crystal & space group & theory & remark & result \\
\hline
Zn3InAlO6 & R3m & hybrid DFT (HSE06) & - & calculated direct band gap 3.11 eV; calculated band gap with SOC 3.09 eV \\
Mn3TeO8 & C2/m & hybrid DFT (HSE06) & - & calculated direct band gap 2.31 eV; calculated band gap with SOC 2.17 eV \\
ordered KI$_{0.5}$Br$_{0.5}$ & R$\bar{3}$m & hybrid DFT (HSE06) & - & calculated direct band gap 4.92 eV; calculated band gap with SOC 4.59 eV; calculated minimum vertical band gap in the presence of SOC 4.59 eV \\
BiCrTeO$_6$ & P$\bar{3}$1c & hybrid DFT (HSE06) & - & calculated direct band gap 3.67 eV; calculated band gap with SOC 3.41 eV \\
Ac$_3$MoN$_5$ & I4/mcm & hybrid DFT (HSE06) & - & calculated direct band gap 1.53 eV; calculated band gap with SOC 1.34 eV; calculated minimum vertical band gap in the presence of SOC 1.41 eV \\
CaCoN$_3$ & C2/m & hybrid DFT (HSE06) & - & calculated direct band gap 1.89 eV \\
SrCa$_2$Fe$_6$As$_6$ & C2/m & hybrid DFT (HSE06) & - & calculated direct band gap 0.37 eV \\
SbClF$_8$ & P$\bar{1}$ & hybrid DFT (HSE06) & - & calculated direct band gap 5.43 eV; calculated band gap with SOC 5.43 eV; calculated minimum vertical band gap in the presence of SOC 5.43 eV \\
NiUO$_4$ & Imma & hybrid DFT (HSE06) & - & calculated direct band gap 3.27 eV; calculated band gap with SOC 3.00 eV \\
Pa2AsON & P3m1 & hybrid DFT (HSE06) & - & calculated direct band gap 0.37 eV \\
Cs$_3$Er$_2$Br$_9$ & R$\bar{3}$c & hybrid DFT (HSE06) & 4f levels left out & calculated direct band gap 5.26 eV \\
Pb3As2Te2S4 & R-3m & hybrid DFT (HSE06) & - & calculated direct band gap 0.61 eV; calculated band gap with SOC 0.42 eV; calculated minimum vertical band gap in the presence of SOC 0.42 eV \\
GaTi2V2S8 & Imm2 & hybrid DFT (HSE06) & - & calculated direct band gap 0.95 eV \\
V$_4$O$_5$(AsO$_4$)$_2$ & P1 & hybrid DFT (HSE06) & - & calculated direct band gap 2.83 eV \\
K$_2$Ac$_2$PaTe$_6$ & C2/m & hybrid DFT (HSE06) & - & calculated direct band gap 2.40 eV \\
In$_2$SnI$_2$Cl$_2$ & Immm & hybrid DFT (HSE06) & - & calculated direct band gap 1.99 eV; calculated band gap with SOC 1.83 eV; calculated minimum vertical band gap in the presence of SOC 1.92 eV \\
CaGe$_2$F$_6$ & C2/c & hybrid DFT (HSE06) & - & calculated direct band gap 5.59 eV; calculated band gap with SOC 5.41 eV \\
Tl$_3$MoCl$_7$ & Cm & hybrid DFT (HSE06) & - & calculated direct band gap 1.29 eV \\
RbAgPu$_2$S$_4$ & Cmcm & hybrid DFT (HSE06) & - & calculated direct band gap 1.49 eV \\
Ca$_2$RuH$_6$ & Fm$\bar{3}$m & hybrid DFT (HSE06) & - & calculated direct band gap 3.91 eV; calculated band gap with SOC 3.86 eV \\
TlNi$_3$O$_6$ & C2/m & hybrid DFT (HSE06) & - & calculated direct band gap 1.90 eV; calculated band gap with SOC 1.72 eV \\
BaSrCu$_2$O$_4$ & Amm2 & r2SCAN+U & - & calculated direct band gap 1.65 eV \\
Cs3Pb2I2Cl5 & I4/mmm & hybrid DFT (HSE06) & - & calculated direct band gap 2.97 eV; calculated band gap with SOC 1.96 eV; calculated minimum vertical band gap in the presence of SOC 1.96 eV \\
CaAg(CO3)2 & C2/c & hybrid DFT (HSE06) & - & calculated direct band gap 1.50 eV \\